{"compound": "Mg₄ScRh₅", "space_group": "P4/mmm", "system": "(110) surface, t_film = 6.6 Å", "method": "rMS-RPBEl", "density of states within about 0.2 eV of the Fermi level [states/eV per atom]": 0.778}
{"compound": "H₂MnAsO₅", "space_group": "C2/c", "method": "PBEsol", "remark": "not the ground state", "lattice constant a [Å]": 6.897, "lattice constant b [Å]": 7.953, "lattice constant c [Å]": 7.458}